Computed values

formula & space group & case & functional & remark & closest iridium–fluorine distance, charge state +2 [angstrom] & off-center distance of the Ir dopant, charge state +2 [angstrom] & closest iridium–fluorine distance, charge state +1 [angstrom] & off-center distance of the Ir dopant, charge state +1 [angstrom] & closest iridium–fluorine distance, charge state 0 [angstrom] & off-center distance of the Ir dopant, charge state 0 [angstrom] \\
\hline
rhombohedral AlF$_3$ & - & Ir substitutional on Al & HSE06 & this charge state isn't settled & 1.85 & 0.01 & 1.92 & 0.00 & 1.97 & 0.00 \\
rutile MgF2 & P42/mnm & Ir on Mg's site & r²SCAN & - & 1.95 & 0.01 & 2.01 & 0.02 & 2.05 & 0.00 \\